First-principles data

We ran revTPSS on the Ag-Cu-Sn compound Ag3Cu3Sn2 [Pmm2, no. 25] (-1% biaxial strain parallel to (001)) and found that its density of states within about 0.2 eV of the Fermi level is 0.274 states/eV per atom. We ran MACE-MPA-0 (machine-learned potential) on Co2PtCu4 [R3m] (-1.2% biaxial strain in the (0001) plane) and found that its volume is 12 Å³/atom. We ran DFT-PBEsol on Cs4PF [Pmn21] and found that its volume is 44 Å³/atom. When PtMoS4 [P-3m1] (on the lattice of PtMoSe4) is calculated with rev-vdW-DF2, the mean distance to the nearest neighbour is 2.449 Å and the mean distance from the S site to its 3 nearest neighbours is 2.449 Å.